At the HSE06 on r²SCAN geometries level, an O atom (bonded to 1 In and 2 Ga at 1.88 to 2.10 Å) in amorphous InGaZnO4 (cooled at 3 K/ps) (defect-free, quenched sample 5) (remark: such values missed their lab check; a learned potential made the glass) shows a quadrupole coupling C_Q of ¹⁷O of 6.21 MHz.
At the r2SCAN level, an O atom (bonded to 1 Ga and 3 Zn; 2.89 Å from the defect) at an O vacancy (charge 0; the missing O was bonded to 2 Ga and 1 Zn; nearest metals Ga at 1.5 Å, Ga at 1.6 Å, Zn at 2.0 Å, Zn at 2.7 Å and Zn at 3.6 Å) in amorphous GaZnO_x (Ga/Zn = 1/2) (remark: such values missed their lab check; a learned potential made the glass) shows a quadrupole coupling C_Q of ¹⁷O of 1.87 MHz and a field-gradient asymmetry η of 0.67.
According to LAK on r²SCAN geometries, an O atom (bonded to 2 In and 2 Zn; 2.30 Å from the defect) at an O vacancy holding one H (charge -1; as H on metal; the missing O was bonded to 2 In and 2 Zn; nearest metals In at 1.6 Å, In at 1.9 Å, In at 2.5 Å, Zn at 2.5 Å and Zn at 2.8 Å) in amorphous In-Ga-Zn oxide (In:Ga:Zn = 5:1:6) (remark: such values missed their lab check; a learned potential made the glass; it may ionize in a larger cell; metals trap two of the electrons, and in HSE06 such forms are almost never as stable as charge +1; includes a lasting rearrangement of the glass) has a quadrupole coupling C_Q of ¹⁷O of 3.10 MHz.
According to r²SCAN with semicore states, an O atom (bonded to 2 In and 1 Zn at 1.94 to 2.10 Å) in amorphous In-Ga-Zn oxide (In:Ga:Zn = 3:2:1) (defect-free, quenched sample 2) (remark: such values missed their lab check; a learned potential made the glass) has a quadrupole coupling C_Q of ¹⁷O of 5.31 MHz.
According to HSE06 on r²SCAN geometries, an O atom (bonded to 2 In and 2 Zn at 1.98 to 2.18 Å) in amorphous InZnO_x (In/Zn = 5/1) (defect-free, quenched sample 1) (remark: such values missed their lab check; a learned potential made the glass; the sign means little, as η is near 1) has a quadrupole coupling C_Q of ¹⁷O of -2.23 MHz.
According to r²SCAN with semicore states, an O atom (bonded to 2 In and 1 Zn at 1.90 to 2.19 Å) in amorphous InGaZnO_x (In/Ga/Zn molar ratio 4/2/3) (defect-free, quenched sample 3) (remark: such values missed their lab check; a learned potential made the glass) has a quadrupole coupling C_Q of ¹⁷O of 3.95 MHz.
According to LAK on r²SCAN geometries, an O atom (bonded to 3 Ga; 3.06 Å from the defect) at an O vacancy (charge 0; the missing O was bonded to 3 Ga; nearest metals Ga at 1.1 Å, Ga at 1.7 Å, Ga at 2.6 Å, Ga at 3.1 Å and Ga at 3.5 Å) in a-Ga2O3 (remark: such values missed their lab check; a learned potential made the glass) has a quadrupole coupling C_Q of ¹⁷O of 5.39 MHz.
According to LAK on r²SCAN geometries, an O atom (bonded to 1 In and 3 Zn; 2.73 Å from the defect) at interstitial H (charge +1; as a hydroxyl; nearest metals Zn at 2.3 Å, Zn at 2.4 Å, In at 2.4 Å, Zn at 2.4 Å and In at 2.8 Å) in amorphous InZnO_x (In/Zn = 1/2) (remark: such values missed their lab check; a learned potential made the glass) has a quadrupole coupling C_Q of ¹⁷O of 2.11 MHz.
At the r2SCAN level, an O atom (bonded to 1 In, 1 Ga and 2 Zn; 3.64 Å from the defect) at interstitial H (charge +1; as a hydroxyl; nearest metals Ga at 2.2 Å, Ga at 2.5 Å, Ga at 2.7 Å, In at 2.8 Å and Ga at 3.3 Å) in amorphous InGaZnO_x (In/Ga/Zn molar ratio 2/2/1) (remark: such values missed their lab check; a learned potential made the glass; the sign means little, as η is near 1) shows a quadrupole coupling C_Q of ¹⁷O of -3.72 MHz and a field-gradient asymmetry η of 0.97.
At the r2SCAN level, an O atom (of a hydroxyl; neighbours Ga at 1.92 Å (which has 5 O), Ga at 2.04 Å (5 O); H at 0.973 Å; 0.97 Å from the defect) at interstitial H (charge +1; as a hydroxyl; nearest metals Ga at 2.4 Å, Ga at 2.4 Å, Ga at 2.7 Å, Ga at 2.8 Å and Ga at 3.0 Å) in amorphous InGaO_x (In/Ga = 1/2) (remark: such values missed their lab check; a learned potential made the glass; includes a lasting rearrangement of the glass) shows a quadrupole coupling C_Q of ¹⁷O of -6.06 MHz and a field-gradient asymmetry η of 0.61.
According to HSE06 on r²SCAN geometries, an O atom (bonded to 4 Zn; 3.83 Å from the defect) at interstitial H (charge -1; as H on metal; nearest metals Zn at 1.7 Å, Zn at 1.7 Å, Zn at 2.6 Å, Zn at 2.6 Å and Zn at 2.7 Å) in amorphous InZnO_x (In/Zn = 1/3) (remark: such values missed their lab check; a learned potential made the glass; usually not the lowest form at this charge) has a quadrupole coupling C_Q of ¹⁷O of -2.42 MHz.
At the HSE06 on r²SCAN geometries level, an O atom (bonded to 2 In and 2 Zn; 3.70 Å from the defect) at interstitial H (charge -1; as a hydroxyl; nearest metals Zn at 2.3 Å, Zn at 2.5 Å, In at 2.7 Å, In at 2.9 Å and In at 2.9 Å) in amorphous In-Zn oxide (In:Zn = 2:1) (remark: such values missed their lab check; a learned potential made the glass; it may ionize in a larger cell; metals trap two of the electrons, and in HSE06 such forms are almost never as stable as charge +1; includes a lasting rearrangement of the glass) shows a quadrupole coupling C_Q of ¹⁷O of 2.04 MHz.
At the HSE06 on r²SCAN geometries level, an O atom (bonded to 3 Ga; 2.85 Å from the defect) at an O vacancy holding one H (charge +1; as H on metal; the missing O was bonded to 2 In and 2 Zn; nearest metals Zn at 1.8 Å, In at 2.2 Å, Zn at 2.6 Å, In at 3.1 Å and Ga at 3.1 Å) in amorphous InGaZnO_x (In/Ga/Zn molar ratio 3/1/1) (remark: such values missed their lab check; a learned potential made the glass) shows a quadrupole coupling C_Q of ¹⁷O of 6.22 MHz.
According to r2SCAN, an O atom (bonded to 1 In, 1 Ga and 1 Zn; 2.84 Å from the defect) at an O vacancy holding one H (charge -1; as H on metal; the missing O was bonded to 2 In, 1 Ga and 1 Zn; nearest metals In at 1.5 Å, In at 1.8 Å, In at 2.6 Å, In at 2.8 Å and Ga at 3.4 Å) in amorphous InGaZnO_x (In/Ga/Zn molar ratio 2/3/1) (remark: such values missed their lab check; a learned potential made the glass; metals trap two of the electrons, and in HSE06 such forms are almost never as stable as charge +1) has a quadrupole coupling C_Q of ¹⁷O of 5.18 MHz and a field-gradient asymmetry η of 0.47.
At the r2SCAN level, an O atom (bonded to 1 Ga and 3 Zn at 1.97 to 2.06 Å) in amorphous InGaZnO_x (In/Ga/Zn molar ratio 2/1/3) (defect-free, quenched sample 2) (remark: such values missed their lab check; a learned potential made the glass) shows a quadrupole coupling C_Q of ¹⁷O of 3.56 MHz and a field-gradient asymmetry η of 0.26.
According to r2SCAN, an O atom (bonded to 4 In; 3.80 Å from the defect) at interstitial H (charge -1; as H on metal; nearest metals In at 1.8 Å, In at 2.1 Å, In at 2.8 Å, In at 2.8 Å and In at 2.8 Å) in amorphous InGaZnO_x (In/Ga/Zn molar ratio 10/1/1) (remark: such values missed their lab check; a learned potential made the glass; usually not the lowest form at this charge) has a quadrupole coupling C_Q of ¹⁷O of 2.73 MHz and a field-gradient asymmetry η of 0.45.